Computed values

## CaCu9Cd2, (100) thin film, ca. 8 Å thick, outermost cadmium exchanged for zinc
HSE06 results
remark: doubtful
electronic density of states near the Fermi level (within about 0.2 eV): 0.251 states/eV per atom